According to PET-OMat-S (machine-learned potential), Mo4Al3 (space group I4/mmm) has a bulk modulus B_0 of 172 GPa.
At the PBEsol level, AgPt₆Mg (space group Fm3̄m, no. 225) shows a bulk modulus B_0 of 225 GPa.
According to rigid-ion Morse (force field), SrCa₃O₄ (space group Cmmm, no. 65) has a bulk modulus B_0 of 106 GPa.
According to PET-OMAD-S (machine-learned potential), Cs3Ag3Sb2 (space group R-3m) has a bulk modulus B_0 of 18 GPa.
At the rVV10 level, V₄SeS₇ (space group R3m, no. 160) shows a bulk modulus B_0 of 42 GPa.
At the PBEsol level, Ag₂NaKSe₂ (space group P3̄m1, no. 164) shows a bulk modulus B_0 of 34 GPa.
According to PBEsol, Sc2RhAu (space group P4/mmm) has a bulk modulus B_0 of 133 GPa.
According to PET-OMat-S (machine-learned potential), Zn₃Mg₂S₂SeTe₂ (space group Cm, no. 8) has a bulk modulus B_0 of 48 GPa.
At the rVV10 level, W4TeSe7 (space group Cm) shows a bulk modulus B_0 of 49 GPa.
At the PBEsol level, YPb2NbO6 (space group C2/m) shows a bulk modulus B_0 of 142 GPa.
According to PBEsol, Cd₃BeTeSe₃ (space group R3m, no. 160) has a bulk modulus B_0 of 54 GPa.
According to PBEsol, BaSe₂S (space group Cc, no. 9) has a bulk modulus B_0 of 19 GPa.
At the SevenNet-l3i5 (machine-learned potential) level, Bi₂PbSrLi₂ (space group P3̄m1, no. 164) shows a bulk modulus B_0 of 21 GPa.
According to LDA, ScGeSbTe₄ (space group R3m, no. 160) has a bulk modulus B_0 of 43 GPa.
At the PBEsol level, MnGaAl (space group P42/mmc) shows a bulk modulus B_0 of 114 GPa.
According to PBEsol, TaNb₂HfN₄ (space group P3m1, no. 156) has a bulk modulus B_0 of 329 GPa.
At the PET-OMAD-S (machine-learned potential) level, KRb₃H₄ (space group Pm3̄m, no. 221) shows a bulk modulus B_0 of 10 GPa.
At the PBEsol level, Nowotny–Juza CdLiAs shows a bulk modulus B_0 of 53 GPa.
According to HSE06, InNiSn (space group F-43m) has a bulk modulus B_0 of 94 GPa.
According to r2SCAN, In₆As₂SeS₃ (space group C2, no. 5) has a bulk modulus B_0 of 65 GPa.
At the PBEsol level, SnNa₂TeO₆ (space group R3, no. 146) shows a bulk modulus B_0 of 74 GPa.
According to PET-OMat-S (machine-learned potential), ZnPtLa₂N (space group P4/mmm, no. 123) has a bulk modulus B_0 of 89 GPa.
According to MACE-MPA-0 (machine-learned potential), LiNaTe (space group P4/nmm, no. 129) has a bulk modulus B_0 of 25 GPa.
At the PET-OMAD-S (machine-learned potential) level, CuZn2AlS4 (space group I-4) shows a bulk modulus B_0 of 81 GPa.